compound, symmetry, method, remark, result
Al₃PAs₂, Cmc2₁, LDA, doubtful: it includes the strain energy of another functional's geometry, E_form -0.50 eV atom⁻¹
Pt₄TeS₃, Pm, optB86b-vdW, -, computed E_gap 0.00 eV